Calculations on the electron-induced loss of a singly charged hydrogen cation from gas-phase SiH2 leaving neutral SiH and 2 free electrons with B2GP-PLYP-D3(BJ)//ωB97X-D3(BJ) (remark: not checked against measurements) yield a thermochemical threshold energy at 0 K of 16.72 eV. With B2GP-PLYP-D3(BJ)//ωB97X-D3(BJ), we obtain for the gas-phase dissociative ionization e⁻ + SiF2(OEt) → SiF2⁺ + OEt + 2 e⁻ (remark: not checked against measurements; a structure keeps a stray imaginary mode) a thermochemical threshold energy at 0 K of 13.56 eV.